DFT results

Task: estimate the DFT (r2SCAN) result for BaSrPb4 (space group P2/m, No. 10) (1 + 1 superlattice).
Answer: mean distance from Ba to its 6 nearest neighbours 3.502 Å and mean distance from Sr to its 6 nearest neighbours 3.421 Å